Compound & Symmetry & Theory & Reuss bulk modulus at 300 K by a learned potential [GPa] \\
\hline
Hf$_{3}$GeO$_{8}$ & I$\bar{4}$2m, no. 121 & a learned potential, Reuss's bound at 300 K, on a structure that the potential relaxed and DFT didn't & 229.1 \\